At the MACE-MPA-0+D3(BJ) (machine-learned potential) level, ZrNBr (R-3m, #166) shows a C11 of 169.7 GPa, a C12 of 78.99 GPa, a C13 of 19.90 GPa, a C33 of 42.42 GPa and a C44 of -0.47 GPa.
According to vdW-DF-C09, ZrRuFePb (F-43m, #216) has a volume per atom of 16.4 Å³ per atom.
At the PBEsol level, Cs2PbHfSe4 (P2/m) (remark: doubtful) shows a low-frequency dielectric constant of 31.2.
According to r2SCAN, Ca₅Au₂ (C2/c, #15) has a near-Fermi-level density of states (DOS, window half-width ≈ 0.4 eV) of 0.776 states/eV per atom.
At the PBEsol level, HfTi₇N₈O₄ (Imm2, #44) shows a compression modulus of 175 GPa.
At the PBEsol level, ScTiFe₂C (P4/mmm, #123) shows a compression modulus of 197 GPa.
At the HSE12s level, L12 AgCu₃ shows a calculated band gap of 0.00 eV.
According to r2SCAN, Nb₇Mo (P4/mmm, #123) ((110) biaxial strain, ε = -0.75%) has a near-Fermi-level density of states (DOS, window half-width ≈ 0.2 eV) of 1.248 states/eV per atom, an elastic strain energy of 1.158 meV/atom and an average in-plane stress (tensile positive) of -1.212 GPa.
At the SevenNet-0 (machine-learned potential) level, AlCo₅Ni₄ (P3m1, #156) shows a volume per atom of 11.3 Å³ per atom.
At the SOGGA11 level, NaAg3HfS4 (P-43m) shows a lowest optical phonon frequency at Γ (imaginary shown as negative) of 44.60 cm-1.
According to AM05, Cu₃AsS₄ (P-43m, #215) (+3% strain applied along the [001] axis) has a near-Fermi-level density of states (DOS, window half-width ≈ 0.2 eV) of 0.304 states/eV per atom.
According to HSE12s, Ni₃Pd (I4/mmm, #139) (remark: doubtful: the run may have ended in a false, metastable or unconverged electronic or spin state) has a near-Fermi-level density of states (DOS, window half-width ≈ 0.2 eV) of 0.292 states/eV per atom, a spin polarization near the Fermi level of -31.90 % and a largest local spin magnetic moment μ_spin of 1.399 μ_B.
According to r2SCAN+D3(BJ), C₁₈H₁₂N₄ (P-1, #2) (under 0.5 GPa) has a calculated minimum direct energy gap of 1.580 eV.
According to HSE06, Ca₂ScFe₃O₈ (Cm, #8) has an avg. NN distance at the Fe site (6 neighbors) of 2.062 Å.
According to SevenNet-0 (machine-learned potential), TlSeO₂F (P2₁/m, #11) has a volume per atom of 22.4 Å³ per atom.
According to PBEsol, Na₂PbMnP₂O₈ (P-3m1, #164) has a magnetic moment per atom of 0.36 μ_B/atom.
According to PET-OMat-S+D3(BJ) (machine-learned potential), ZrTi₂Pt₃Si₃ (P3m1, #156) ((0001) biaxial strain, ε = -1%) has an elastic strain energy of 3.305 meV/atom and an average in-plane stress (tensile positive) of -3.132 GPa.
At the PET-MAD-S 1.6 (machine-learned potential) level, SrCaSnPbTe₄ (P2/m, #10) shows an enthalpy of formation of -1.16 eV per atom.
At the HSE06 level, MgScAlTe₄ (I-4, #82) (-1% strain applied along the [110] axis) shows an electron effective mass m* of 0.50 m_e.
According to TASK, C4H6N2O4 (P-1) (remark: doubtful) has a hole eff. mass (directional harmonic avg.) of 3.501 m_e.
At the optB86b-vdW level, HgVS₂ (Pmc2₁, #26) (spin-restricted) shows a near-Fermi-level density of states (DOS, window half-width ≈ 0.4 eV) of 0.608 states/eV per atom.
According to PBEsol, TaAg₅ (P4/mmm, #123) has a volume per atom of 16.7 Å³ per atom.
At the r2SCAN level, Ca2InSbO6 (R3) shows a compression modulus of 148 GPa.
At the LDA+U level, Na₃Li₃Zn₂NiO₆ (P31m, #157) shows a calculated band gap of 1.66 eV.
According to DD-PBE0, C6N12O16 (P21/c) (at 3 GPa) has a calculated minimum direct energy gap of 5.388 eV.
According to PBEsol+DMFT, WIr3Co2 (C2/m) (-1.5% uniaxial strain along [001]) has a largest screened d-shell local moment in the paramagnetic phase of 0.459 μ_B, a maximum instantaneous local moment of a d shell of 1.541 μ_B and a mass enhancement factor of 1.444.
At the SevenNet-0 (machine-learned potential) level, InGeTe₂ (P4/mmm, #123) shows a volume per atom of 28.9 Å³ per atom.
According to PBEsol+U, Rb₂VF₄ (I4/mmm, #139) (magnetic moments in a 120° spiral) has a magnetic moment per atom of 0.00 μ_B/atom.
At the HSE06 level, Ag₃NbSe₂Te₂ (Fmm2, #42) (lattice fixed to that of K₃NbSe₂Te₂) shows a calculated band gap of 1.95 eV.
According to SevenNet-l3i5+D3(BJ) (machine-learned potential), Y2SSe2 (R3m) (remark: without LO-TO splitting) has an ω_max(Γ) of 267 cm-1.
At the r2SCAN+D3(BJ) level, C₇H₇IO₄ (P-1, #2) (remark: doubtful) shows a hole eff. mass (directional harmonic avg.) of 1.887 m_e.
At the r2SCAN level, CsKNaP (P-3m1) shows an electron effective mass m* of 0.19 m_e.